Relaxed structures from a DFT study of Ge on Zr's site next to a vacancy of O in ZrO2 (P21/c); on the O site with 3 Zr at a mean 2.09 Å

They can include metastable forms, forms that only their symmetry keeps from distorting, and reference structures, such as a clean host or a free molecule. Many lattices were held, and may come from another functional. Learned potentials proposed many of the starting structures, and made any amorphous part.

A supercell with the defect (1 Ge, 95 O and 47 Zr atoms, charge -1, net moment 1 μB), relaxed in HSE06:
143
Lattice="-4.2917 -10.4497 -5.2508 4.2917 -10.4497 5.2508 -11.1685 5.2249 5.2802" pbc="T T T"
Zr -3.405 -10.234 -3.758
O -4.978 -9.121 -2.697
O -4.521 -11.778 -2.453
O -4.491 -6.591 -2.503
O -2.617 -9.539 -1.853
O -2.635 -14.789 -1.814
O -7.772 -9.534 -1.841
O -2.635 -4.347 -1.831
Zr -6.065 -10.669 -1.502
Zr -6.058 -5.467 -1.538
Zr -3.833 -13.279 -1.095
Zr -8.972 -8.059 -1.082
Zr -3.811 -8.069 -1.09
O -2.083 -17.486 -0.864
O -7.272 -12.154 -0.765
O -2.125 -12.162 -0.79
O -12.395 -6.945 -0.778
O -7.255 -6.942 -0.779
O -2.103 -6.942 -0.769
O -5.381 -14.425 -0.112
O -0.234 -14.375 -0.133
O -10.526 -9.184 -0.103
O -5.369 -9.184 -0.087
O -0.249 -9.176 -0.138
O -10.505 -3.958 -0.106
O -5.396 -3.967 -0.121
O -0.24 -3.964 -0.127
O -0.124 -19.501 0.036
O -10.068 -6.496 0.143
O -4.924 -6.499 0.122
O -4.937 -11.727 0.156
O -3.062 -13.948 0.808
O -8.19 -8.743 0.801
O -3.024 -8.748 0.807
O -13.25 -3.584 0.79
O -8.195 -3.507 0.815
O -3.047 -3.523 0.775
Zr -1.293 -18.115 1.089
Zr -1.353 -12.856 1.094
Zr -6.515 -12.848 1.121
Zr -11.652 -7.619 1.113
Zr -6.488 -7.615 1.114
Zr -1.333 -7.599 1.103
Zr -11.65 -2.398 1.118
Zr -6.498 -2.385 1.126
Zr -1.314 -2.36 1.092
Zr 0.854 -10.267 1.421
Zr 0.916 -15.447 1.515
Zr -4.246 -10.23 1.548
Zr -4.25 -4.992 1.516
Zr 0.922 -4.977 1.514
Zr -4.25 0.212 1.543
Zr -4.237 -15.455 1.551
Zr -9.405 -10.229 1.556
Zr -9.4 -5.006 1.551
O -2.535 -16.575 1.815
O -2.518 -11.332 1.842
O -2.542 -6.122 1.834
O -7.69 -11.349 1.868
O -12.827 -6.13 1.863
O -7.691 -6.13 1.858
O -7.698 -0.889 1.851
O -2.55 -0.904 1.857
O -5.795 -14.321 2.522
O -0.667 -14.345 2.495
O -10.962 -9.098 2.531
O -5.799 -9.101 2.53
O -10.95 -3.883 2.53
O -5.811 -3.878 2.508
O -0.656 -3.862 2.503
O -5.819 1.348 2.518
O -0.507 -9.09 2.552
O -0.209 -11.801 2.74
O -5.35 -6.567 2.742
O -5.336 -17.018 2.759
O -5.353 -11.783 2.781
O -10.504 -11.731 2.792
O -10.498 -6.565 2.77
O -0.227 -6.544 2.757
O -10.509 -1.349 2.787
O -5.373 -1.335 2.77
O -8.598 -14.78 3.435
O -3.472 -14.78 3.427
O -8.612 -9.523 3.431
O -3.453 -9.54 3.427
O -3.481 -4.313 3.404
O -8.654 0.911 3.437
O -8.636 -4.325 3.453
Ge 2.699 -10.573 3.624
Zr -6.92 -15.896 3.743
Zr -1.764 -10.684 3.743
Zr -12.097 -5.451 3.716
Zr -6.914 -5.445 3.743
Zr -1.79 -5.424 3.719
Zr -6.955 -0.208 3.748
Zr -12.071 -10.665 3.752
Zr -6.926 -10.678 3.761
Zr -12.073 -0.217 3.756
Zr -9.847 -13.326 4.177
Zr -4.677 -13.284 4.17
Zr 0.461 -13.313 4.155
Zr -9.815 -8.056 4.176
Zr -4.679 -8.048 4.163
Zr 0.418 -7.979 4.204
Zr -9.827 -2.828 4.181
Zr -4.686 -2.835 4.18
Zr -9.889 2.477 4.163
O -2.96 -12.162 4.471
O 2.134 -12.161 4.463
O -8.129 -12.148 4.492
O -8.138 -6.901 4.522
O -2.951 -6.939 4.465
O -8.126 -1.723 4.48
O -1.098 -9.186 5.14
O -6.253 -3.954 5.13
O -6.242 -9.167 5.159
O -5.783 -6.484 5.332
O -10.967 -11.665 5.398
O -5.782 -11.713 5.4
O -0.643 -11.724 5.387
O -10.968 -6.5 5.371
O -0.607 -6.524 5.37
O -10.938 -1.273 5.414
O -5.791 -1.267 5.402
O -10.847 3.841 5.538
O 1.261 -8.784 5.98
O -3.9 -3.523 6.036
O -9.063 -8.735 6.07
O -3.914 -8.728 6.055
O -9.085 -3.515 6.137
O -9.038 1.693 6.067
Zr -7.319 -7.597 6.4
Zr -2.225 -7.612 6.378
Zr -7.336 -2.381 6.398
Zr -5.121 -10.213 6.817
Zr -5.15 -5.018 6.835
O -8.563 -11.368 7.122
O -8.618 -6.139 7.145
O -3.351 -6.094 7.085
O -8.547 -0.882 7.111
O -6.55 -3.755 7.722
O -6.723 -9.141 7.782
O -6.068 -6.67 7.875
